First-principles data

[vdW-DF2] PhSH adsorbed on Mo(110), with half a layer of O in threefold hollows (2×1), coverage 0.89 per nm², intact: shortest bond from adsorbate S to surface Mo = 2.84 Å